First-principles data

C2N2 in No. 61, +1% biaxial strain in the (001) plane; GW (G₀W₀@r2SCAN); calculated VBM–CBM gap 9.11 eV
Lu2CuO4 in No. 139, on the lattice of La2CuO4; hybrid DFT (HSE06); calculated VBM–CBM gap 0.00 eV
PbCdSn2S4 in No. 139; WC (remark: doubtful: it includes the strain energy of another functional's geometry); ΔH_f -0.48 eV atom⁻¹
PtAgCuAl in No. 47, +1.5% shear strain between [010] and [100]; WC; near-Fermi-level density of states (DOS, window half-width ≈ 0.2 eV) 0.377 states/eV per atom; mean magnitude of the group velocity on the Fermi surface 6.989 10⁵ m/s
RuNi2Al3 in No. 164, +1.5% biaxial strain in the (11-20) plane, other dimensions held; HSEsol; calculated VBM–CBM gap 0.00 eV
LaClAt2 in R3m; vdW-DF2; cell volume per atom 43.6 Å³ per atom
chalcopyrite CdSiAs2, -2.25% biaxial strain in the (100) plane, other dimensions held; hybrid DFT (HSE06); average nearest-neighbour interatomic distance 2.399 Å; min. Si–1NN distance 2.327 Å; maximum distance from Si to its first-shell neighbors 2.332 Å
C2N2Te3 in No. 62, +1.2% biaxial strain in the (100) plane; r2SCAN+D3(BJ); maximum distance from Te to its first-shell neighbors 2.733 Å; lattice strain Δd/d_0 of the (100) planes -0.867 %
Sc4RhCu2Sn in No. 166; DFT (r2SCAN); mass per unit volume 5.968 g cm⁻³; average nearest-neighbour interatomic distance 2.759 Å; a 4.697 Å; lattice constant c 23.08 Å; mean distance between the tin site and the 14 closest atoms 3.116 Å
Sr4Au3Sb in No. 139; hybrid DFT (HSE06); bulk modulus B 38 GPa
Sn2BiScSe2S3 in Cm, +3.6% biaxial strain in the (001) plane; hybrid DFT (HSE06); calculated minimum direct energy gap 1.204 eV
PtIn7 in No. 225; rMS-RPBEl; calculated VBM–CBM gap 0.00 eV
stannite-type CuMn2InSe4 in No. 121; DFT (r2SCAN); hole eff. mass (directional harmonic avg.) 0.750 mₑ; max. atomic spin moment m_s 4.354 Bohr magnetons
AuSbTe2 in No. 65; DFT (LDA) (remark: doubtful: it includes the strain energy of another functional's geometry); ΔH_f -0.02 eV atom⁻¹
Fe7Pb7F34 in No. 12; DFT (r2SCAN) (remark: not the ground state); total magnetic moment per atom 0.71 μ_B/atom
Y5CSe4 in No. 87; SevenNet-0 (machine-learned potential); ΔH_f -1.61 eV atom⁻¹
Cu3Fe2Co in No. 6, at 2 GPa; DFT (PBEsol); total magnetic moment per atom 1.09 μ_B/atom
Bi2Si3O9 in No. 176, +0.75% biaxial strain in the (10-10) plane; DFT (r2SCAN); cell volume per atom 13.9 Å³ per atom
La2TiZnAs2O2 in No. 115, +0.75% uniaxial strain along [100]; DFT (LDA); near-Fermi-level density of states (DOS, window half-width ≈ 0.2 eV) 0.543 states/eV per atom
Nb5Ag in No. 65; DFT (r2SCAN); cell volume per atom 17.8 Å³ per atom
GaSnBi2 in No. 225; DFT (r2SCAN) (remark: doubtful); mean magnitude of the group velocity on the Fermi surface 10.04 10⁵ m/s
ScGa2Al2 in No. 139, on the lattice of YbGa2Al2; hybrid DFT (HSE06); calculated VBM–CBM gap 0.00 eV
YInS3 in No. 36; DFT (r2SCAN); hole eff. mass (directional harmonic avg.) 0.643 mₑ
ordered Rb0.5K2.5P in No. 156; PET-OMat-S (machine-learned potential) (remark: without LO-TO splitting); highest Γ-point phonon frequency 157 cm-1